[r2SCAN meta-GGA] N on O's site in amorphous In-Ga oxide (In:Ga = 1:2), charge -1, as a nitride ion, with N bonded to Ga at 1.87 Å, Ga at 1.96 Å, In at 2.16 Å, In at 2.19 Å (remark: a learned potential made the glass): highest local vibrational mode frequency of the defect (harmonic, frozen host) = 725 1/cm, Bader charge q_Bader of that N = -1.55 e
[r2SCAN meta-GGA] one N atom replacing one O atom in amorphous In-Ga oxide (In:Ga atomic ratio 2:1), charge -1, as a nitride ion, with N bonded to In at 2.12 Å, In at 2.13 Å, In at 2.14 Å, In at 2.21 Å (remark: a learned potential made the glass): highest local vibrational mode frequency of the defect (harmonic, frozen host) = 635 1/cm, Bader charge q_Bader of that N = -1.54 e
[r2SCAN meta-GGA] interstitial oxygen in amorphous indium zinc oxide (In:Zn = 1:2), charge -2, as an oxide ion, with O bonded to Zn at 1.90 Å, Zn at 2.03 Å, In at 2.15 Å, In at 2.23 Å (remark: a learned potential made the glass): highest local vibrational mode frequency of the defect (harmonic, frozen host) = 572 1/cm, Bader charge q_Bader of that O = -1.26 e
[r2SCAN meta-GGA] fluorine incorporated in place of oxygen in an amorphous InGaZnO4 network quenched at 270 kelvin per picosecond, charge -1, as a fluoride ion, with two electrons trapped near it, with F bonded to Ga at 1.99 Å, In at 2.17 Å, In at 2.34 Å (remark: a learned potential made the glass; in a larger cell the conduction band may take its electrons): highest local vibrational mode frequency of the defect (harmonic, frozen host) = 469 1/cm, Bader charge q_Bader of that F = -0.81 e